Computed values

gas-phase reaction Pt(hfac)2 + H2O → Pt(OH)(hfac) + Hhfac, hfac: hexafluoroacetylacetonato by r2SCAN-D4//PBE0-D3(BJ) (remark: not checked against measurements) => reaction enthalpy at 298 K 215.6 kJ/mol
Si (elemental silicon), As interstitial defect, net spin moment: 0 μB for charge +3, 1 μB for charge +2 by HSE (remark: the same atoms are lower as another defect; it has rearranged away from the named sites; one charge is never the lowest (negative U); one vibration describes it poorly; such values missed their lab check) => Huang Rhys factor (charge +3, from the geometry of charge +2) 34, effective phonon energy (charge +3, along the +3/+2 configuration coordinate) 29 meV, Huang Rhys factor (charge +2, from the geometry of charge +3) 4.4, effective phonon energy (charge +2, along the +3/+2 configuration coordinate) 15 meV
amorphous indium gallium zinc oxide with an atomic ratio of In:Ga:Zn = 1:4:1, O atom (bonded to 3 Ga; to 1 In and 3 Ga without the defect; 3.28 Å from the defect) at an O vacancy holding one H (charge -1; as H on metal; the missing O was bonded to 3 Ga; nearest metals Ga at 1.5 Å, Ga at 1.6 Å, Ga at 2.1 Å, Ga at 2.7 Å and Ga at 3.4 Å) by LAK on r2SCAN geometries (remark: such values missed their lab check; a learned potential made the glass; metals trap two of the electrons, and in HSE06 such forms are almost never as stable as charge +1) => quadrupole coupling C_Q of ¹⁷O 3.06 MHz
free pair of neutral chromium and bromine atoms, sign convention: + for a positive Br end, state: lowest found by scalar-relativistic r2SCAN => dipole moment (0.6 Å apart) 2.76 D, dipole moment (0.7 Å apart) 1.96 D, dipole moment (0.8 Å apart) 1.46 D, dipole moment (0.9 Å apart) 0.51 D, dipole moment (1 Å apart) -0.05 D, dipole moment (1.1 Å apart) 0.30 D
CaIr3Si7 (space group R-3c), r2SCAN structure by r2SCAN + Boltzmann transport with a constant mean free path (remark: not checked against measurements) => transverse orbital magnetoresistance Δρ/ρ (averaged over three axes, with field times mean free path at 100 T nm) 2.2 %, transverse orbital magnetoresistance Δρ/ρ (averaged over three axes, with field times mean free path at 1000 T nm) 48 %, longitudinal orbital magnetoresistance Δρ/ρ (averaged over three axes, with field times mean free path at 100 T nm) 1.0 %, longitudinal orbital magnetoresistance Δρ/ρ (averaged over three axes, with field times mean free path at 1000 T nm) 21 %
H<sub>3</sub>PO<sub>4</sub>-induced Ge–O bond rupture in the germanium model cluster Ge(GeH<sub>3</sub>)<sub>3</sub>–OH in aqueous media, microsolvated by 3 extra waters, 1 mol/L etchant, associative route by B3LYP-D4/C-PCM (remark: this method missed its lab check; rough, as its top isn't a saddle) => Gibbs energy rise at 25 °C (between the two points that set ωB97M-V's barrier) 47.8 kJ/mol
reaction GeO(OH)<sub>2</sub>(g) + e⁻ → Ge(OH)<sub>2</sub>⁺(g) + O(g) + 2e⁻ by r2SCAN-D4//ωB97X-D3(BJ) (remark: not checked against measurements) => thermochemical threshold energy at 0 K 13.11 eV
monoclinic HfO2 (space group P21/c), interstitial Hf, charge +1, spin 1/2, about C1 symmetry, nucleus: O with 4 Hf at 2.11 to 2.23 Å, 2.14 Å from the atom with the most spin by HSE => isotropic ¹⁷O hyperfine coupling a -0.09 MHz, axial ¹⁷O hyperfine coupling b (A∥ = a + 2b) -4.36 MHz, quadrupole coupling eQVzz/h of ¹⁷O 1.25 MHz, field-gradient asymmetry η 0.27, net spin on the atom (in its Voronoi cell) 0.052 electrons, net p spin on the atom (in its PAW sphere) 0.008 electrons